First-principles data

formula  case  theory  remark  Franck–Condon energy E<sub>FC</sub> in final charge state -4, from the ground-state geometry of initial charge state -5 [eV]  Huang–Rhys factor S for relaxation in charge state -4 from the geometry of charge state -5  effective harmonic phonon energy of the q = -4 potential energy curve in the -4/-5 configuration coordinate diagram [meV]  Franck–Condon energy E<sub>FC</sub> in final charge state -5, from the ground-state geometry of initial charge state -4 [eV]  Huang–Rhys factor S for relaxation in charge state -5 from the geometry of charge state -4  effective harmonic phonon energy of the q = -5 potential energy curve in the -4/-5 configuration coordinate diagram [meV]
monoclinic hafnium(IV) oxide  Ir<sub>Hf</sub> defect, spin-polarized, total moment 1 μB at charge state -4 and 0 μB at charge state -5, not the lowest-energy structure but a metastable one at charge state -5  DD-r²SCAN  one charge is never the lowest (negative U); an unsure charge correction; such values missed their lab check  1.37  55  21  1.29  51  21